Simulation summary

Formula & Case & Method & Remark & Result \\
\hline
clean Ni(111) single-crystal surface & ordered monolayer of the alkyne C10H18 (R-C≡CH → RCC* + ½ H2, R = octyl) & BEEF-vdW on rev-vdW-DF2 geometries & not checked against measurements; a small difference, which magnifies errors & reaction energy per added molecule (on going from 3.85 to 4.81 per nm², negative if favourable) -2.1 eV; reaction energy per added molecule (on going from 4.81 to 5.50 per nm², negative if favourable) -0.5 eV \\
H at a subsurface interstitial site of the Si-terminated C49-TiSi$_2$(021) surface & axes a < c < b, the most weakly bound atom of an adsorbed layer of 9.8 H atoms/nm² (8 per cell), with the others left on the surface, most stable site 2.37 to 4.73 Å deep & r2SCAN+rVV10 on rescaled rev-vdW-DF2 geometries & the same calculation in rev-vdW-DF2 missed its lab check on pure metals; the real surface would probably be partly covered by its own adatoms; metastable, as a structure with another adatom moved lies lower & energy relative to H on the surface 1.22 eV \\